Calculated properties

Within binary-encounter-Bethe (BEB) theory on G0W0 levels//ωB97X-D3(BJ), gaseous Cu(NH2) (name: amidocopper) (remark: not checked against measurements) is found to have a total electron-impact ionization cross section at 10 eV of 0.220 Å², a total electron-impact ionization cross section at 12 eV of 0.688 Å², a total electron-impact ionization cross section at 15 eV of 1.51 Å², a total electron-impact ionization cross section at 20 eV of 2.84 Å², a total electron-impact ionization cross section at 30 eV of 4.62 Å² and a total electron-impact ionization cross section at 50 eV of 6.33 Å².